## gas-phase reaction Hf(CH3)2Cp2 + Si(OH)(CH3)(OSiH3)2 → Hf(OSi(CH3)(OSiH3)2)(CH3)2Cp + CpH, second reactant: a molecular model of a silanol beside a methyl; surface modeled: a low-k organosilicate
PBE0-D3(BJ)//ωB97X-D3(BJ) results
remark: not checked against measurements; part of the path wasn't followed, so the barrier may be higher
298 K activation enthalpy for the singlet channel measured from the separated-reactant asymptote: 47.4 kJ/mol

## gas-phase reaction Rh(Me-amd)(CO) + NH3 → RhH(Me-amd)(NH2)(CO), Me-amd: N,N'-dimethylacetamidinate
PW6B95-D3(BJ)//ωB97X-D3(BJ) results
remark: the same calculation in ωB97M-V missed its lab check on activation energies
298 K activation enthalpy for the singlet channel measured from the separated-reactant asymptote: 12.3 kJ/mol

## the gas-phase oxidative addition RhCl(PF3) + NH3 → RhH(NH2)Cl(PF3)
PW6B95-D3(BJ)//ωB97X-D3(BJ) results
remark: the same calculation in ωB97M-V missed its lab check on activation energies
298 K activation enthalpy for the singlet channel measured from the separated-reactant asymptote: 12.3 kJ/mol

## gas-phase reaction PH2(tBu) + NH3 → PH(tBu)(NH2) + H2
PBE0-D3(BJ) results
remark: not checked against measurements; the barrier from the reactants' complex may be much higher
Δ‡H (one step, 298 K, from separated reactants): 230.6 kJ/mol
ΔS‡ (298 K, 1 bar), one step, relative to separated reactants: -155 J/(mol K)